Simulation summary

| compound | space group | method | E above hull [meV atom⁻¹] | cohesive energy Ec [eV per atom] | D_calc [g/cc] | total magnetic moment [μB per formula unit] | formation energy per atom including spin-orbit coupling [eV per atom] |
|---|---|---|---|---|---|---|---|
| NiCm₆Si₂S₁₄ | P3 | r²SCAN | 0.0 | 5.15 | 6.86 | 0.00 | -1.742 |